r2SCAN+rVV10 predicts that wurtzite AlN with 25% Zn and 25% Hf on the cation sublattice (zero stress, one Al24Zn12Hf12N48 special quasirandom structure (SQS)) has a mean basal-plane Born effective charge of N (⊥ c) of -2.73 e and an average cc component of the Born effective charge tensor of N of -2.96 e.

rev-vdW-DF2 gives hydrogen adatom on free-standing single-layer 1T-ZrS2 (remark: a shallow level, mostly set by the cell's size; depends on the cell's size; such values missed their lab check) a transition level ε(0/+1) measured from the VBM of 0.92 eV, a transition level ε(0/+1) measured down from the CBM of 0.21 eV and an ε(+1/0) vs. vacuum of -5.67 eV.